Calculated properties

polar Pca2₁ phase of HfO2 with 6.25 cat.% Ba and 12.5 cat.% Ta, mechanically free, single Hf26Ta4Ba2O64 SQS, monodomain, long axis as 1, polarization as 3, sign of P taken from the fluorite reference by r²SCAN (remark: not checked against measurements) → piezo coefficient d33 -1.7 pm/V, piezo coefficient d31 -8.2 pm/V, piezo coefficient d32 -3.2 pm/V, piezo coefficient d15 -6.4 pm/V, piezo coefficient d24 5.0 pm/V, substrate-clamped piezoelectric response d33,f along c -4.69 pm/V
polar orthorhombic (Pca21) Hf0.25Zr0.75O2 with Si on 6.25% of the cation sites, stress-free, one quasi-random Zr23Hf7Si2O64 cell, single domain, axis 1 the long one and 3 along the polarization as counted from fluorite by r²SCAN (remark: not checked against measurements; a more distorted form of the stress-free polar phase is lower; uncertain, as one strain is very soft) → piezo coefficient d33 -4.0 pm/V, piezo coefficient d31 -8.4 pm/V, piezo coefficient d32 -0.5 pm/V, piezo coefficient d15 -15.2 pm/V, piezo coefficient d24 11.6 pm/V